Calculated properties

Crystal  Space group  Case  Theory  Remark  Surface energy γ [J/m2]
Pt<sub>6</sub>Ga<sub>8</sub>Si(0001) slab  R-3  d<sub>slab</sub> = 10.5 Å  r2SCAN+SOC  doubtful: it includes the strain energy of another functional's geometry  1.19
Au<sub>3</sub>In<sub>5</sub>Sb(010) slab  Imm2  d<sub>slab</sub> = 13.9 Å  DFT-PBEsol  -  0.68
Pd<sub>2</sub>Ni(001) slab  I4/mmm  d<sub>slab</sub> = 16.3 Å  DFT-PBEsol  -  1.81
MgIrZn<sub>2</sub>(100) slab  I4/mmm  d<sub>slab</sub> = 7.6 Å  MS-PBEl  doubtful: it includes the strain energy of another functional's geometry  1.53
Bi<sub>2</sub>SbTe(11-20) slab  R-3m  d<sub>slab</sub> = 11.5 Å  rev-vdW-DF2  doubtful: it includes the strain energy of another functional's geometry  0.40
MgMo<sub>4</sub>Ir<sub>5</sub>(101) slab  P4/mmm  d<sub>slab</sub> = 11.0 Å  HISS  doubtful: it includes the strain energy of another functional's geometry  3.25
TiTa(100) slab  Cmmm  d<sub>slab</sub> = 6.9 Å  EAM (force field)  -  1.66
ScZr<sub>3</sub>Ru<sub>4</sub>(10-10) slab  R-3m  d<sub>slab</sub> = 3.9 Å  DFT (r2SCAN)  -  2.47